the second transition state in the aqueous cleavage of the Ge-O bond of Ge(GeH3)(OH)2-OGeH3 (a cluster model of germanium's native oxide) by HF, 3 further explicit waters, etchant at 1 mol/L, associative path; at this point: 2 H transfers | ωB97M-V/SMD//B3LYP-D4 | WBI of the Ge–O bond to the leaving group 0.70 | central Ge atomic charge (IAO) 1.36 e | IAO partial charge of the leaving oxygen atom -0.91 e
first transition state in the aqueous cleavage of the Ge-O bond of Ge(OH)3-OSiH3 (a cluster model of SiGe's oxide) by HF2⁻, 2 further explicit waters, etchant at 1 mol/L, associative path; at this point: Ge-F forms | ωB97M-V/SMD//B3LYP-D4 | WBI of the Ge–O bond to the leaving group 0.68 | central Ge atomic charge (IAO) 1.75 e | IAO partial charge of the leaving oxygen atom -1.00 e | Wiberg bond index of the forming Ge–F bond 0.16
the sixth transition state in the aqueous cleavage of the Ge-O bond of Ge(OH)F2-OGe(OH)3 (a cluster model of GeO2) by HF2⁻, 3 further explicit waters, etchant at 1 mol/L, associative path; at this point: Ge-O breaks | ωB97M-V/SMD//B3LYP-D4 | WBI of the Ge–O bond to the leaving group 0.04 | central Ge atomic charge (IAO) 1.90 e | IAO partial charge of the leaving oxygen atom -0.88 e
third transition state in the aqueous cleavage of the Ge-O bond of Ge(OH)3-OSiH3 (a cluster model of SiGe's oxide) by H3PO4, 6 further explicit waters, etchant at 1 mol/L, associative path; at this point: Ge-O breaks | ωB97M-V/SMD//B3LYP-D4 | WBI of the Ge–O bond to the leaving group 0.14 | central Ge atomic charge (IAO) 1.77 e | IAO partial charge of the leaving oxygen atom -0.89 e
second intermediate of Ge–O bond scission in Ge(OGeH$_3$)(OH)$_2$–OGeH$_3$ (GeO$_2$ cluster model) by aqueous HF together with H$_3$O⁺, 3 further explicit waters, etchant at 1 mol/L, its parts already together, associative path; at this point: adduct | ωB97M-V/SMD//B3LYP-D4 | WBI of the Ge–O bond to the leaving group 0.44 | central Ge atomic charge (IAO) 1.76 e | IAO partial charge of the leaving oxygen atom -0.78 e | new-bond Ge–F Wiberg index 0.47
second transition state in the aqueous cleavage of the Ge-O bond of Ge(OH)3-OGe(OH)3 (a cluster model of GeO2) by oxalic acid, 3 further explicit waters, etchant at 1 mol/L, associative path; at this point: H transfer | ωB97M-V/SMD//B3LYP-D4 | WBI of the Ge–O bond to the leaving group 0.70 | central Ge atomic charge (IAO) 1.74 e | IAO partial charge of the leaving oxygen atom -0.93 e
second transition state in the aqueous cleavage of the Ge-O bond of Ge(OH)F2-OSiH3 (a cluster model of SiGe's oxide) by H3PO4, 3 further explicit waters, etchant at 1 mol/L, associative path; at this point: Ge-O forms | ωB97M-V/SMD//B3LYP-D4 | WBI of the Ge–O bond to the leaving group 0.66 | central Ge atomic charge (IAO) 1.82 e | IAO partial charge of the leaving oxygen atom -0.95 e | Wiberg bond index of the forming Ge–O bond 0.06
the second transition state in the aqueous cleavage of the Ge-O bond of Ge(OGeH3)(OH)2-OGeH3 (a cluster model of GeO2) by acid hydrolysis with H3O⁺, 3 further explicit waters, etchant at 1 mol/L, associative path; at this point: H transfer | ωB97M-V/SMD//B3LYP-D4 | WBI of the Ge–O bond to the leaving group 0.37 | central Ge atomic charge (IAO) 1.74 e | IAO partial charge of the leaving oxygen atom -0.76 e
third intermediate in the aqueous cleavage of the Ge-O bond of GeF3-OSi(OH)3 (a cluster model of a silicate of Ge) by OH⁻, 3 further explicit waters, etchant at 1 mol/L, associative path; at this point: adduct | ωB97M-V/SMD//B3LYP-D4 | WBI of the Ge–O bond to the leaving group 0.60 | central Ge atomic charge (IAO) 1.80 e | IAO partial charge of the leaving oxygen atom -1.01 e